Computed values

formula	symmetry	system	theory	result
orthorhombic GeSiO4	C2221, orthorhombic	uniaxial strain ε = -1% along [001]	DFT-PBEsol	longest distance from O to its first shell of neighbours 1.743 Å; mean transverse strain 0.031 %
InCu7O4	C2/m	-1% biaxial strain in the (100) plane	DFT-PBEsol	longest distance from O to its first shell of neighbours 1.850 Å; strain normal to the (100) plane 1.836 %
orthorhombic HfZr3O8	Amm2, orthorhombic	under an applied pressure of 10 GPa	DFT-PBE	longest distance from O to its first shell of neighbours 2.079 Å; change in volume -5.148 %
orthorhombic TaNbO5	Immm, orthorhombic	under an applied pressure of 3 GPa	DFT-PBE	longest distance from O to its first shell of neighbours 2.195 Å; change in volume -1.401 %
monoclinic GeZr2O6	C2, monoclinic	uniaxial strain ε = +0.5% along [001]	DFT-PBE	longest distance from O to its first shell of neighbours 1.969 Å
orthorhombic Hf2ZrO6	Immm, orthorhombic	under an applied pressure of 9 GPa	DFT-r2SCAN	longest distance from O to its first shell of neighbours 2.179 Å; change in volume -3.063 %
CdZnSnO4	Imma	-0.8% biaxial strain in the (010) plane	DFT-PBEsol	longest distance from O to its first shell of neighbours 2.307 Å; strain normal to the (010) plane 0.673 %
monoclinic ZrTi3O8	Cm, monoclinic	+1.6% equibiaxial strain in (100)	DFT-PBE	longest distance from O to its first shell of neighbours 2.248 Å; strain normal to the (100) plane -1.580 %
monoclinic Mg3CdZn4O8	Pm, monoclinic	under an applied pressure of 6 GPa	DFT-PBE	longest distance from O to its first shell of neighbours 2.229 Å; change in volume -4.503 %
orthorhombic strontium hafnate	Pnma, orthorhombic	+3.6% equibiaxial strain in (001)	DFT-PBEsol	longest distance from O to its first shell of neighbours 2.135 Å; strain normal to the (001) plane -2.801 %
orthorhombic SrCaRu2O6	Imm2, orthorhombic	uniaxial strain ε = +1% along [100]	DFT-PBEsol	longest distance from O to its first shell of neighbours 1.992 Å; mean transverse strain -0.298 %
Si2As2O	Cmc21	-2.25% biaxial strain in the (100) plane	DFT-PBEsol	longest distance from O to its first shell of neighbours 1.674 Å; strain normal to the (100) plane 0.576 %
WMoO6	P21/m	-	DFT-PBE	longest distance from O to its first shell of neighbours 1.909 Å
monoclinic LuAlO3 (LuAP)	C2/m, monoclinic	under an applied pressure of 6 GPa	DFT-PBE	longest distance from O to its first shell of neighbours 2.374 Å; change in volume -4.082 %
orthorhombic Na2PtO2	Immm, orthorhombic	-2.4% equibiaxial strain in (001)	DFT-PBE	longest distance from O to its first shell of neighbours 2.059 Å; strain normal to the (001) plane 1.913 %
orthorhombic Nb2ZrMoO8	Pmm2, orthorhombic	uniaxial strain ε = -1.5% along [010]	DFT-PBEsol	longest distance from O to its first shell of neighbours 2.614 Å; mean transverse strain 0.413 %